Computed values

r²SCAN+D3(BJ) gives 1T-niobium(IV) selenide in No. 164 (at 8 GPa) (remark: without LO-TO splitting) a highest Γ-point phonon frequency of 333 1/cm.